Simulation summary

When Ni2WSb in Fm-3m is calculated with DFT-PBE, the density of states within about 0.2 eV of the Fermi level is 1.038 states/eV per atom, the mean Fermi velocity is 2.744 10⁵ m/s, the spin polarisation near the Fermi level is 14.95 % and the largest spin moment on one atom is 0.589 μB.
When Cs2GeCl3I3 in R3m (-0.75% uniaxial strain parallel to [0001]) is calculated with DFT-PBEsol, the volume is 36.4 Å³ per atom.
When CdCl2-type CoCl2 in R-3m (-0.8% uniaxial strain along [11-20]) is calculated with hybrid DFT (HSE06), the net moment is 1.00 μB per atom.
We ran DFT-PBE on D022-TiGa3 in I4/mmm ((100)-plane biaxial strain: +1.6%) and found that its density of states within about 0.2 eV of the Fermi level is 0.347 states/eV per atom, its mean Fermi velocity is 5.682 10⁵ m/s, its energy relative to the unstrained cell is 4.671 meV/atom and its mean in-plane stress, positive in tension is 2.682 GPa.
We ran DFT-PBEsol on a 2D sheet of Sb2Se3 (uniaxial ε = +4% along the shortest lattice translation) and found that its transverse strain in the plane is -2.101 %.
We ran PET-OMat-S (machine-learned potential) on B2 AuMg in Pm-3m and found that its bulk modulus is 81 GPa.
We ran PET-MAD-S 1.6 (machine-learned potential) on ordered K0.5Li0.5NbO3 in C2 ((001)-plane biaxial strain: +2.4%) and found that its energy relative to the unstrained cell is 10.75 meV/atom and its mean in-plane stress, positive in tension is 5.062 GPa.
We ran DFT-PBEsol on HfTiSe4 in Pc (remark: doubtful: the gap is so narrow that the bands may be inverted) and found that its mean electron mass is 1.71 electron masses.
When Pd2Ga in P-62m is calculated with DFT-PBEsol, the calculated band gap is 0.00 eV.
When oxygen-deficient perovskite Ca2Mn2O5 is calculated with PBE+U, the largest spin moment on one atom is 3.810 μB.
When TiSi4C5 in I-4m2 is calculated with DFT-PBE (remark: doubtful), the mean electron mass is 1.85 electron masses.
We ran HSE06@PBE on InAlO3 in R3 ((0001)-plane biaxial strain: -1.5%) and found that its calculated band gap is 4.38 eV.
When ordered BeSn0.5Si0.5N2 in I-4 is calculated with AM05, the volume is 9.6 Å³ per atom.
When a 2D sheet of SnGePCl (biaxially strained in plane by +2.25%) is calculated with rev-vdW-DF2, the mean electron mass is 0.22 electron masses.
When AuMnSb in I-4m2 is calculated with DFT (LDA), the net moment is 0.00 μB per atom.
When Zr2V3W4Mo in Cmm2 is calculated with DFT (r2SCAN), the density of states within about 0.2 eV of the Fermi level is 0.940 states/eV per atom.
We ran r2SCAN+rVV10 on ordered GaTe0.25Se0.25S0.5 in P3m1 (remark: doubtful: it includes the strain energy of another functional's geometry) and found that its energy of formation is -0.62 eV per atom.
When Hf2RuNi in Cmmm is calculated with PET-OMat-S (machine-learned potential), the energy relative to the P4/mmm order is -3.712 meV/atom.
When TiNiSi4 in R-3m (-0.5% uniaxial strain parallel to [11-20]) is calculated with DFT-PBE, the density of states within about 0.2 eV of the Fermi level is 0.342 states/eV per atom.
When InAl2Sb3 in P3m1 is calculated with PET-OMat-S (machine-learned potential), the bulk modulus is 45 GPa.
When CsCl-type NiZr is calculated with LDA+SOC, the density of states within about 0.2 eV of the Fermi level is 1.125 states/eV per atom and the mean Fermi velocity is 4.438 10⁵ m/s.
We ran PET-OMat-S (machine-learned potential) on Li2AgPb in F-43m and found that its lowest optical phonon at the zone centre (negative if imaginary) is 102.2 cm⁻¹.
We ran DFT-PBE on InTaC2 in P6_3mc and found that its mean electron mass is 0.53 electron masses.
When HfC in P6_3mc is calculated with DFT-PBE, the calculated band gap is 0.79 eV.